Calculated properties

- Ba2Au3Al5 (Ibam, No. 72): DFT (r2SCAN) incompressibility 68 GPa
- Ta5Mo4Rh (P4/mmm, No. 123): DFT (r2SCAN) incompressibility 244 GPa